Computed values

With HSE06 on r2SCAN geometries, we obtain for an In atom (bonded to 5 O; 3.43 Å from the defect) at interstitial H (charge +1; as a hydroxyl; nearest metals In at 2.4 Å, In at 2.6 Å, Ga at 2.9 Å, Ga at 3.0 Å and Zn at 3.2 Å) in amorphous InGaZnO4 of low density (5.24 g/cm³) (remark: such values missed their lab check, which had only other elements; a learned potential made the glass) a quadrupole coupling constant C_Q of ¹¹⁵In of -142 MHz.